thermal ALD of Ni on Ni(111) from Ni(dmap)2, then CH3OH (doses: 10 Pa for 2 s then 100 Pa for 10 s, with 5 s purges, dmap: 1-dimethylamino-2-propoxide) was studied in a mean-field microkinetic model on optB88-vdW//rev-vdW-DF2 (worse than guessing on published processes) (remark: this model missed its lab check; the model has no sink for the precursor's carbon, so any that stays limits growth; unlimited, CVD-like growth from an endless supply of gas, with solid C favoured), where its net growth per cycle (GPC) of Ni at 400 °C equals 12 atoms/nm².
thermal ALD of NiSi on Ni/Si-terminated NiSi(010) (axes b < a < c) from Ni(CO)4, then Si3H8 (doses: 10 Pa for 2 s then 100 Pa for 10 s, with 5 s purges) was studied in a mean-field microkinetic model on RPBE//rev-vdW-DF2 (worse than guessing on published processes) (remark: this model missed its lab check; growth from the precursor alone may be false; the model has no sink for the precursor's carbon, so any that stays limits growth; saturation is unsure, as dense layers rebuild the surface; no growth of NiSi; that may be false, as this functional puts deposition too far uphill), where its net growth per cycle (GPC) of Ni at 100 °C equals 0.096 atoms/nm², its net growth per cycle (GPC) of Si at 100 °C equals 0.098 atoms/nm², its net growth per cycle (GPC) of Ni at 200 °C equals 0.12 atoms/nm² and its net growth per cycle (GPC) of Si at 200 °C equals 0.13 atoms/nm².